Calculated properties

Crystal, Space group, System, Theory, Shortest S-Cu distance [Å], Displacement of S off the lattice site [Å]
copper (Cu), #225, "P-S complex formed by replacing two Cu atoms with one P and one S, 108-site supercell, 3.14 Å apart, on lattice sites 2.53 Å apart, sharing no host neighbours", DFT-r2SCAN, 2.27, 0.37